[HSE06 (partly with r²SCAN force constants) + T-matrix and Boltzmann transport] α-Ga2O3 (R-3c), Ni on Ga's site, charge -1, 2 unpaired electrons, no free-carrier scattering, 1e20 defects/cm³, 300 K, relaxation-time approximation (remark: the same calculation in r2SCAN missed its lab check on dopants that give free carriers; the defect's scattering is probably a little low; leaves out scattering by the defect's spin or reorientation): frequency below which phonons contribute 50% of κ_L = 2.6 THz, phonon mean free path at 50% cumulative thermal conductivity = 60 nm